compound & system & method & remark & energy to detach one atom as an isolated adatom [eV] \\
\hline
a 6-atom Au cluster on monolayer WSe2 & lowest form found, unreacted with the surface & r²SCAN+rVV10 & this method missed its lab check; the program warned about an electronic state & 2.46 \\
a 3-atom Ir cluster on monolayer WS2 & lowest form found, unreacted with the surface & r²SCAN+rVV10 & this method missed its lab check; rests on an intact structure that is metastable against reacting with the surface & 2.53 \\
a 3-atom Ta cluster on monolayer MoS2 & lowest form found, unreacted with the surface & rev-vdW-DF2 & the same calculation in r2SCAN+rVV10 missed its lab check; a much lower form may have been missed; rests on an intact structure that is metastable against reacting with the surface & 4.41 \\
Ru cluster of 6 atoms on the hydroxylated α-Al$_{2}$O$_{3}$(0001) surface, with 15.3 bridging OH per nm² & most stable structure located, not reacted with the substrate & r²SCAN+rVV10 & this method missed its lab check; rests on an intact structure that is metastable against reacting with the surface; the program warned about an electronic state & 4.29 \\
3 Ti atoms clustered on an α-cristobalite SiO$_{2}$(101) surface having 4.9 single surface hydroxyls (one OH per Si) per nm² & most stable structure located, not reacted with the substrate & r²SCAN+rVV10 & this method missed its lab check; may include a change of the surface itself; an atom lies within the surface; rests on an intact structure that is metastable against reacting with the surface; the flat form isn't level & 1.35 \\
supported Ru_4 cluster on bare β-phase Si$_{3}$N$_{4}$(0001) & most stable structure located, not reacted with the substrate & rev-vdW-DF2 & the same calculation in r2SCAN+rVV10 missed its lab check; an atom lies within the surface; the surface is metastable, as it has a lower form & 0.06 \\
Cu 6-mer on clean Si(100) reconstructed p(2×2) with buckled dimers & most stable structure located, not reacted with the substrate & r²SCAN+rVV10 & this method missed its lab check; an atom lies within the surface; rests on an intact structure that is metastable against reacting with the surface & 0.45 \\
a 5-atom W cluster on TiN(111), with a full layer of NH in the places of the next N & lowest form found, unreacted with the surface & r²SCAN+rVV10 & this method missed its lab check; a larger cell may hold a lower, longer shape; rests on an intact structure that is metastable against reacting with the surface; an idealized termination & 0.48 \\